1. triclinic Nd2MoO4(SeO3)2 [P-1]: r²SCAN theoretical density 5.31 g cm⁻³, decomposition energy (negative if stable) -13 meV atom⁻¹
2. monoclinic YCu5S4 [C2/m], no spin: PBE theoretical density 5.15 g cm⁻³, E_coh per atom 4.03 eV atom⁻¹
3. orthorhombic BaCdZn [Imm2]: r²SCAN theoretical density 6.05 g cm⁻³, E_coh per atom 1.80 eV atom⁻¹, total density of states (TDOS) at EF 0.54 per eV per atom
4. Ce2Rh3Si5 [Ibam]: r²SCAN theoretical density 7.16 g cm⁻³, decomposition energy (negative if stable) -20 meV atom⁻¹, E_coh per atom 5.77 eV atom⁻¹, total density of states (TDOS) at EF 0.63 per eV per atom
5. orthorhombic SnCl2 (stannous chloride) [Pmn2_1]: r²SCAN+rVV10 theoretical density 3.68 g cm⁻³, E_coh per atom 3.21 eV atom⁻¹; vs experiment: SnCl2 (Pnma): cohesive energy = 870.6 kJ/mol (standard enthalpy of atomisation at 298 K); SnCl2 (phase not stated): density = 3.95 g/cm³ (orthorhombic)
6. hexagonal TlTmTe2 [P6_3/mmc]: r²SCAN+rVV10 theoretical density 7.74 g cm⁻³; vs experiment: TlTmTe2 (α-NaFeO2 type, R-3m): density = 7.58 g/cm³ (X-ray density)
7. YIrSn [Pnma]: r²SCAN theoretical density 10.44 g cm⁻³, decomposition energy (negative if stable) -73 meV atom⁻¹, E_coh per atom 5.74 eV atom⁻¹, total density of states (TDOS) at EF 0.46 per eV per atom
8. NiMnN2 [R-3m]: r²SCAN theoretical density 6.76 g cm⁻³, E_coh per atom 4.53 eV atom⁻¹, total density of states (TDOS) at EF 0.023 per eV per atom